Computed values

compound, symmetry, method, remark, energy of formation [eV per atom]
ZrBaP2O8, P-3m1, r2SCAN, -, -3.1
Mg2BaP2O8, R-3, SevenNet-0 (machine-learned potential), -, -2.8
magnesium mercury zinc sulfide (MgHg2Zn2S5), R3m, AM05, doubtful: it includes the strain energy of another functional's geometry, -0.6
V-Cr-Mo-Pt compound V2CrMoPt8, Fmmm, GAM, not the ground state; doubtful, -0.3
Mo3SSe5, P3m1, rev-vdW-DF2, doubtful: it includes the strain energy of another functional's geometry, -0.5
GaAsSSe3, P1, optB88-vdW, -, -0.2
gadolinium potassium sodium sulfide (Gd3KNa2S6), C2/m, SevenNet-0 (machine-learned potential), -, -1.9
calcium gold nitride (Ca2AuN), R3m, HSE06, -, -0.7
Nb2CN, Pmma, rMS-RPBEl, doubtful: it includes the strain energy of another functional's geometry, -0.8
aluminum antimonate (AlSbO4), Cmcm, HSE06, doubtful: two programs disagree under PBEsol, -1.9
Mg3HgS2Te2, P3m1, r2SCAN, -, -1.0
Tl3Sr2BaS3Cl3, Cm, rVV10, -, -1.8
SnSi7C8, R3m, PET-OMat-S+D3(BJ) (machine-learned potential), -, -0.1
Ti3Zr3Ge2Sb, P-62m, r2SCAN, -, -0.8
HgZn3S3Se, Amm2, HSE06, -, -0.8
PtZnIn, F-43m, PET-OMAD-S (machine-learned potential), -, -0.4
Cd-Rh-In compound CdRh2In, Fm-3m, PBEsol, -, -0.3
Lu-Ru-Sn compound LuRuSn, P4/nmm, r2SCAN, -, -0.6
NbLi3Se2Te2, Cmm2, r2SCAN, -, -1.0
cesium potassium palladium hydride (CsKPdH2), R3m, N12, -, -0.1
hafnium titanium niobium germanide (Hf2TiNbGe2), P-4m2, r2SCAN, -, -0.7
Ti-Cu compound Ti3Cu, P4/mmm, LDA, doubtful: it includes the strain energy of another functional's geometry, -0.1
Ti3Mo3Ge2Si, P-62m, LAK, -, -0.5
gallium tin bismuth selenide (Ga4SnBi2Se), I-42m, HSE06, -, -0.1
Zn4Cd4S7Se, P3m1, r2SCAN-L, doubtful: it includes the strain energy of another functional's geometry, -0.8
Zr3PtSSe7, P3m1, r2SCAN+rVV10, doubtful: it includes the strain energy of another functional's geometry, -1.3
AlGaAsSb, P3m1, PBEsol, -, -0.2
HfZr2C, C2/c, r2SCAN, -, -0.5
nickel aluminum phosphide (NiAlP), F-43m, AM05, -, -0.6
Al3InSb2As2, Cm, HSE06, doubtful: it includes the strain energy of another functional's geometry, -0.4
Li-Nb-Ir-Ga compound LiNbIrGa, F-43m, PBEsol, -, -0.6
K2LaTlI6, R3, r2SCAN, -, -1.7